Calculated properties

* Sc$_2$MnFeCGe$_2$ (Cm): hybrid DFT (HSE06) calculated band gap 0.00 eV
* InSbS$_3$ (C2/m), two-dimensional crystal, 2 monolayers: HSE06+D3 mean distance to the nearest neighbour 2.519 Å, height between the outermost atoms 16.08 Å, mean spacing of the layers 9.590 Å
* Na2Li2NpO5 (Cm), (010) surface, 4.5 Å film: DFT (PBEsol) surface energy 0.50 J/m²
* CrCoGe (P63/mmc), Ga substituting for Ge, 1 in 12: MACE-MPA-0 (machine-learned potential) substitution energy 0.00 eV
* Zr$_4$CrZn$_3$ (P4/mmm): DFT (r2SCAN) bulk modulus 118 GPa
* MgSiPAs (I2$_1$2$_1$2$_1$): HISS calculated widest gap near the Fermi level 2.159 eV, calculated gap between filled and empty levels 2.159 eV
* IrPd$_5$ (P$\bar{6}$m2), (11$\bar{2}$0) facet, 6.8 Å thick layer: vdW-DF3-opt2 density of states within about 0.2 eV of the Fermi level 1.967 states/eV per atom
* Pt2Zn3Sn2 (P63/mmc), As substituting for Sn, 1 in 12: r2SCAN+rVV10 density of states within about 0.4 eV of the Fermi level 0.255 states/eV per atom
* In$_2$GaBAs$_4$ (Pmm2), point defect C$_{As}$ (next to 2 B), sublattice concentration 1/16: DFT (PBEsol) substitution energy 1.51 eV
* Mg$_2$TiAu$_3$ (P4/mmm), (101) facet, 9.1 Å thick layer: DFT (PBEsol) density of states within about 0.2 eV of the Fermi level 0.641 states/eV per atom, largest spin moment on one atom 0.027 μB
* Ge$_7$Si$_2$C$_3$ (Cm): DFT (r2SCAN) density of states within about 0.4 eV of the Fermi level 0.045 states/eV per atom
* Zr$_2$Co$_2$Au (P4/mbm), neutral point defect v$_{Co}$, cell size N$_{atoms}$ = 30: PBEsol+DMFT largest lasting moment of a d shell in the paramagnet 0.209 μB, largest instantaneous moment of a d shell 1.426 μB